Calculated properties

compound & space group & system & functional & remark & result \\
\hline
B7 Ga1 N4 P4 & Pmm2, #25 & at 2 GPa & PBE+D3(BJ) & - & lattice parameter along the a axis 5.873 Å; lattice parameter b 6.263 Å; cell parameter along the c axis 5.109 Å; crystal density 2.874 g/cm³; mean nearest-neighbour distance 1.593 Å; distance from boron to the closest atom in its first coordination shell 1.438 Å \\
Fe1 Ni1 Te2 & P$\bar{3}$m1, #164 & - & SevenNet-0 (machine-learned potential) & without LO-TO splitting & ω$_{max}$(Γ) 150 cm⁻¹ \\
ZrCu & Pm-3m & -1.5% biaxial strain in the (001) plane & r²SCAN & doubtful & strain energy 0.614 meV per atom \\
Pb3CdTe4 & I4/mmm & - & r²SCAN & - & average DOS within approximately ±0.4 eV of the Fermi level 0.199 states/eV per atom; energy relative to the P4/mmm ordering -0.558 meV per atom \\
B1 Ga2 N4 Sc1 & Cm, #8 & - & PBEsol & - & cell volume per atom 11 Å³ per atom \\
ordered Hf$_{0.5}$Zr$_{0.5}$O$_{2}$ & Pc, #7 & - & HSE06@PBE & - & calculated electronic band gap 5.9 eV \\
ordered NiGe$_{0.5}$Si$_{0.5}$ & P2$_{1}$/m, #11 & under biaxial strain of +1% in the (001) plane & LDA & - & average DOS within approximately ±0.4 eV of the Fermi level 0.270 states/eV per atom; strain energy 2.237 meV per atom; ⟨σ$_{∥}$⟩ (tension positive) 2.933 GPa \\
Ge1 O6 Sn1 Zn2 & R3, #146 & - & rigid-ion Morse (force field) & - & C$_{44}$ 105.7 GPa; polycrystalline Poisson's ratio ν (Hill average) 0.279; longitudinal wave speed c$_{L}$ in a polycrystal 7.227 km/s; aggregate shear-wave velocity V$_{S}$ 4.002 km/s; θ$_{D}$^el 611.7 K \\